| crystal | symmetry | system | theory | remark | Voronoi spin population of the atom [electrons] |
|---|---|---|---|---|---|
| monoclinic HfO2 | P21/c | S on O's site next to Si on Hf's site, charge -1, spin 1/2, on the O site with 4 Hf at a mean 2.20 Å, about C1 symmetry, nucleus: Si with 3 O at 1.66 to 1.70 Å and 1 S at 2.26 Å, part of the defect and with the most spin | r2SCAN on HSE06 geometries | this charge is never the stable one | 0.390 |